amorphous phase of In-Ga-Zn-O with 5:1:3 cation stoichiometry, O atom (bonded to 3 In and 1 Zn; 3.05 Å from the defect) at an O vacancy holding two H (charge +2; as one H on metal and a hydroxyl; the missing O was bonded to 2 In, 1 Ga and 1 Zn; nearest metals In at 2.2 Å, Zn at 2.2 Å, In at 2.3 Å, Ga at 2.3 Å and In at 3.4 Å) / r2SCAN meta-GGA (remark: such values missed their lab check; a learned potential made the glass) / ¹⁷O NMR quadrupolar coupling parameter C_Q: -3.39 MHz / asymmetry parameter η of the electric field gradient tensor: 0.20